Simulation summary

We ran rev-vdW-DF2 on O diffusion toward the bulk at the Si-terminated IrSi(011) surface (axes b < a < c, 1.3 O atoms/nm², from its most stable site on the surface to that up to 2.15 Å deep) (remark: not checked against measurements) and found that its overall ΔE‡ (no ZPE correction) is 2.63 eV, its ZPE correction to the activation energy is -0.01 eV and its ν0(300 °C) is 4.1e+12 s⁻¹. We ran PBEsol (partly with r2SCAN force constants) + T-matrix and Boltzmann transport on an As-for-Ga substitution (As_{Ga}) in gallium phosphide (charge +2, no free-carrier scattering, 1e20 defects/cm³) (remark: the same calculation in r2SCAN missed its lab check on dopants that give free carriers; the defect's scattering is probably a little low) and found that its phonon thermal conductivity at 300 K with defect-induced force-constant changes but no mass difference is 72.9 W/(m K).